formula, symmetry, method, dip position in the reflection spectrum [nm], reflectance R(λ_dip) [%]
Ru4Ir3, P63/m, DFT-r2SCAN, 670, 64
AlB2-type LuB2, P6/mmm, DFT-r2SCAN, 440, 30
MoAl, Fd-3m, DFT-r2SCAN, 520, 44
Y2Pd4InSn, P-3m1, DFT-r2SCAN, 520, 32
BaMg2RhZn, P4/mmm, DFT-r2SCAN, 470, 37
YOsPO, P4/nmm, DFT-r2SCAN, 400, 31
Ca2IrGe3, Fmmm, DFT-r2SCAN, 520, 38
SrMgAg4, F-43m, DFT-r2SCAN, 440, 47